* Au1 Ca1 Ge1 Pd1 (space group No. 129): r2SCAN R(450 nm) 46 %, R(550 nm) 50 %, R(633 nm) 44 %, R(650 nm) 46 %
* F6 K3 Rh1 (space group No. 12): r2SCAN nearest-neighbour Rh–F distance 1.98 Å, nearest-neighbour K–F distance 2.52 Å
* Ba1 Ga2 Se6 Si1 (space group No. 1): r2SCAN+rVV10 electron effective mass m* along a direction tilted 18° from the reciprocal axis b* 0.21 m_e, conduction-band effective mass at 24° from [011̄] 1.1 m_e, electron m* at 5° relative to the a axis 1.7 m_e
* Al2 Ga4 La3 (space group No. 12): r2SCAN wavelength of the dip in R(λ) 580 nm, reflectivity at the dip wavelength 44 %
* As4O5Cl2 (space group P21/c): r2SCAN+rVV10 n(As 4s) per atom summed over filled states 1.5, occupied As 4s band centre relative to the VBM -7.24 eV, n(As 4p) per atom summed over filled states 1.7, occupied As 4p band centre relative to the VBM -3.99 eV, n(O 2p) per atom summed over filled states 4.9, occupied O 2p band centre relative to the VBM -3.48 eV
* As2 Rh1 Sc6 (space group No. 189): r2SCAN n(Sc 3d) per atom summed over filled states 1.9, Sc 3d-band center vs. EF (occupied states) -1.89 eV, n(Rh 4d) per atom summed over filled states 8.4, Rh 4d-band center vs. EF (occupied states) -3.05 eV, n(As 4s) per atom summed over filled states 1.6, As 4s-band center vs. EF (occupied states) -11.62 eV
* C2 Mg3 O7 (space group No. 121): r2SCAN mean Bader effective charge QB of Mg 1.76 e, mean Bader effective charge QB of C 2.40 e, mean Bader effective charge QB of O -1.44 e
* Ho6FeBi2 (space group P-62m): r2SCAN+rVV10 compression modulus 62 GPa